r²SCAN run on Zn2MgNaF8 in C2/m finished: volume = 11.7 Å³ per atom